Simulation summary

r2SCAN-D4/SMD//B3LYP-D4 run on aqueous H2O2 oxidation, with NH3 participating, of the Ge–Si bond in a cluster mimicking SiGe (Ge(SiH3)(OH)2-SiH3), 1 mol dm⁻³ preassociated etchant, 3 further water molecules treated explicitly, oxidation in more than one elementary step (remark: this method missed its lab check; ωB97M-V's barriers for Ge and SiGe are far above those from measured etch rates) finished: activation free energy at 25 °C (largest rise from the reactants or any earlier minimum) = 38.7 kJ mol⁻¹, log₁₀(k_TST/s⁻¹) per bond (25 °C, [preassociated etchant] = 1 M) = 6.0
ωB97M-V/C-PCM//B3LYP-D4 run on aqueous cleavage of the Ge-Ge bond of GeH2(GeH3)-GeH3 (a cluster model of germanium) by F⁻ with NH4⁺, extra explicit H2O: 3, etchant: 1 mol/L, preassociated, pathway: direct, no adduct (remark: this method missed its lab check; ωB97M-V's barriers for Ge and SiGe are far above those from measured etch rates) finished: activation free energy at 25 °C (largest rise from the reactants or any earlier minimum) = 150.8 kJ mol⁻¹, log₁₀(k_TST/s⁻¹) per bond (25 °C, [preassociated etchant] = 1 M) = -13.6
PBE0-D3(BJ)/SMD//B3LYP-D4 run on In–O bond cleavage in In(OH)F(H2O)-OIn(OH)2(H2O) (a cluster model of In2O3) by HF2⁻ in aqueous solution, 3 added explicit waters, c(etchant) = 1 mol/L, via initial addition of the new group to the metal (remark: this method missed its lab check; rough, as its top isn't a saddle; the metal has fewer neighbors than in many solids, so may react far more easily than its film; the metal may hold too few waters; ωB97M-V's barriers on metals are below measured ones; forms with a further bridge, which can be much lower, were left out) finished: activation free energy at 25 °C (largest rise from the reactants or any earlier minimum) = 42.9 kJ mol⁻¹, decadic logarithm of the Eyring–Polanyi rate per bond in s⁻¹ at 25 °C with etchant at 1 mol dm⁻³ = 5.3
r2SCAN-D4/SMD//B3LYP-D4 run on the aqueous cleavage of the Si-O bond of Si(CH2NH2)(OH)2-OSiH3 (a cluster model of a low-k film or a silane's monolayer) by water (helped by H3PO4), 3 further explicit waters, etchant at 1 mol/L, associative path (remark: this method missed its lab check) finished: activation free energy at 25 °C (largest rise from the reactants or any earlier minimum) = 49.4 kJ mol⁻¹, decadic logarithm of the Eyring–Polanyi rate per bond in s⁻¹ at 25 °C with etchant at 1 mol dm⁻³ = 4.1